DFT results

formula; theory; remark; result
Pt(111) on top of CdF2(111); r²SCAN+rVV10; this method failed a lab check: work of separation; work of separation 0.801 J/m²
CaPdF6(11-20) on top of InF3(11-20), fit 2; r²SCAN+rVV10; -; "work of separation 1.48 J/m²; shortest distance across 2.15 Å; interface dipole -0.476 eV"